Calculations on lithium strontium iron nitride (LiSr2FeN2) (P4_2/mnm) with DFT-r2SCAN yield a total magnetic moment per atom of 0.00 μB per atom.
With DFT-r2SCAN, we obtain for lanthanum rhodium germanide (LaRhGe2) (Cmcm) a total magnetic moment per atom of 0.00 μB per atom.
Calculations on Li2PtAl (F-43m) with r2SCAN+rVV10 yield a total magnetic moment per atom of 0.00 μB per atom.
Calculations on hafnium tin oxide (HfSnO4) (Cmmm) with DFT-HSE06 yield a total magnetic moment per atom of 0.00 μB per atom.
With DFT-r2SCAN, we obtain for copper ruthenium oxide (Cu3Ru4O12) (Cmmm) a total magnetic moment per atom of 0.00 μB per atom.
With r2SCAN0, we obtain for fluorite CaF2 a total magnetic moment per atom of 0.00 μB per atom.
With DFT-r2SCAN, we obtain for aluminum hafnium fluoride (AlHfF7) (P2_1) a total magnetic moment per atom of 0.00 μB per atom.
Calculations on cesium tin sulfide (Cs2Sn5S11) (P1) with DFT-r2SCAN yield a total magnetic moment per atom of 0.00 μB per atom.